{"formula": "CaGaSbO5", "sg": "#15", "xc": "r2SCAN", "frequency of the highest polar LO mode [cm⁻¹]": 815}
{"formula": "Cs2HfI6", "sg": "#225", "case": "n-type carriers", "xc": "HSE06 with spin–orbit coupling", "(S²σ/τ)_max at T = 300 K [×10¹⁰ W/(m K² s)]": 20, "(S²σ/τ)_max at T = 600 K [×10¹⁰ W/(m K² s)]": 27, "(S²σ/τ)_max at T = 900 K [×10¹⁰ W/(m K² s)]": 28}